DFT results

Calculations on the band of the antisymmetric Si-H stretch of SiH2 bonded to Si (mixed with the Si-H stretch of SiH2 bonded to Ge and Si; one mode per cell) at the reacting site after the step Si2H6(g) → Si2H5* + H* (at the two atoms of one dimer (bare Si and bare Ge)) on bare Si(001) slab with the (2×1) reconstruction (slab model with a cell area of 2.4 nm²) with DFT-PBEsol (remark: not checked against measurements; the product may have lower forms) yield an infrared intensity per cell for polarization perpendicular to the surface of 18 km/mol.